First-principles data

gas-phase CO elimination from RuI$_2$(CO)$_3$⁻ yielding RuI$_2$(CO)$_2$⁻
functional: ωB97M-V//ωB97X-D3(BJ)
remark: not checked against measurements
dissociation energy at 0 K: 0.89 eV

gas-phase Br-loss channel [BHBr]⁺ → [BH]⁺ + Br
functional: ωB97M-V//ωB97X-D3(BJ)
remark: not checked against measurements
dissociation energy at 0 K: 5.91 eV

gas-phase decomposition of the Mo(CO)4(PF3)⁻ anion to PF3⁻ and neutral Mo(CO)4
functional: ωB97M-V//ωB97X-D3(BJ)
remark: not checked against measurements
dissociation energy at 0 K: 3.86 eV

gas-phase dissociation InMe2(OH)⁺ → InMe(OH)⁺ + CH3
functional: ωB97M-V//ωB97X-D3(BJ)
remark: not checked against measurements
dissociation energy at 0 K: 0.65 eV

loss of Cl⁺ from gas-phase RuCl2(CO)3⁺ leaving neutral RuCl(CO)3
functional: ωB97M-V//ωB97X-D3(BJ)
remark: not checked against measurements
dissociation energy at 0 K: 6.59 eV

the gas-phase dissociation SiMe3(nPr)⁺ → SiMe3⁺ + nPr
functional: ωB97M-V//ωB97X-D3(BJ)
remark: not checked against measurements
dissociation energy at 0 K: 1.13 eV

gas-phase dissociation TiCpH3⁺ (rearranged) → TiH3⁺ (rearranged) + Cp
functional: ωB97M-V//ωB97X-D3(BJ)
remark: not checked against measurements; unsure, as CCSD(T) disagrees
dissociation energy at 0 K: 4.18 eV

the gas-phase dissociation Zr(allyl)Cl3⁻ → Zr(allyl)Cl2 + Cl⁻
functional: ωB97M-V//ωB97X-D3(BJ)
remark: not checked against measurements
dissociation energy at 0 K: 2.50 eV

gas-phase dissociation InMe2(tBu)⁻ → InMe(tBu)⁻ + CH3
functional: ωB97M-V//ωB97X-D3(BJ)
remark: not checked against measurements
dissociation energy at 0 K: 1.72 eV

gas-phase dissociation ZrF4(OMe2)⁺ (in loosely held pieces) → ZrF4 + Me2O⁺
functional: ωB97M-V//ωB97X-D3(BJ)
remark: not checked against measurements
dissociation energy at 0 K: 0.28 eV

gas-phase dissociation SeH(OEt)⁺ → Se(OEt)⁺ + H
functional: ωB97M-V//ωB97X-D3(BJ)
remark: not checked against measurements; the ion is at best metastable
dissociation energy at 0 K: 2.95 eV

anion dissociation (SbH$_2$(NCO)⁻ → SbH(NCO) + H⁻, gas phase)
functional: ωB97M-V//ωB97X-D3(BJ)
remark: not checked against measurements
dissociation energy at 0 K: 2.77 eV

gas-phase dissociation Si(OMe)3(OtBu)⁺ → Si(OMe)2(OtBu) + OCH3⁺ (rearranged)
functional: ωB97M-V//ωB97X-D3(BJ)
remark: not checked against measurements
dissociation energy at 0 K: 3.37 eV

gas-phase dissociation WCl5(SMe)⁺ (rearranged) → WCl4(SMe) + Cl⁺
functional: ωB97M-V//ωB97X-D3(BJ)
remark: not checked against measurements
dissociation energy at 0 K: 6.25 eV

removal of one neutral oxygen atom from gaseous AsOF$_2$⁻ to leave AsF$_2$⁻
functional: ωB97M-V//ωB97X-D3(BJ)
remark: not checked against measurements
dissociation energy at 0 K: 6.25 eV

removal of one neutral bromine atom from gaseous OsBr$_4$⁻ to leave OsBr$_3$⁻
functional: ωB97M-V//ωB97X-D3(BJ)
remark: not checked against measurements
dissociation energy at 0 K: 2.93 eV

gas-phase dissociation InMe2I⁻ → InMe2⁻ + I
functional: ωB97M-V//ωB97X-D3(BJ)
remark: not checked against measurements
dissociation energy at 0 K: 2.88 eV

anion dissociation (SbF$_2$Br⁻ → SbFBr + F⁻, gas phase)
functional: ωB97M-V//ωB97X-D3(BJ)
remark: not checked against measurements
dissociation energy at 0 K: 2.95 eV

the gas-phase dissociation W(tBu)Cl5⁺ (rearranged) → WCl5 + tBu⁺
functional: ωB97M-V//ωB97X-D3(BJ)
remark: not checked against measurements
dissociation energy at 0 K: 0.49 eV

gas-phase dissociation SiHMe3⁺ → SiHMe2 + CH3⁺
functional: ωB97M-V//ωB97X-D3(BJ)
remark: not checked against measurements
dissociation energy at 0 K: 4.07 eV

gas-phase dissociation Sn(allyl)Me3⁺ → SnMe3 + allyl⁺
functional: ωB97M-V//ωB97X-D3(BJ)
remark: not checked against measurements
dissociation energy at 0 K: 2.76 eV

gas-phase dissociation Si(NEt2)(OMe)3⁺ → Si(OMe)3 + NEt2⁺ (rearranged)
functional: ωB97M-V//ωB97X-D3(BJ)
remark: not checked against measurements
dissociation energy at 0 K: 1.99 eV

the gas-phase dissociation InMe(vinyl)⁺ → InMe⁺ + C2H3
functional: ωB97M-V//ωB97X-D3(BJ)
remark: not checked against measurements
dissociation energy at 0 K: 2.97 eV

the gas-phase dissociation TiH4⁺ (rearranged) → TiH3⁺ (rearranged) + H
functional: ωB97M-V//ωB97X-D3(BJ)
remark: not checked against measurements; unsure, as CCSD(T) disagrees; spin-contaminated
dissociation energy at 0 K: 2.05 eV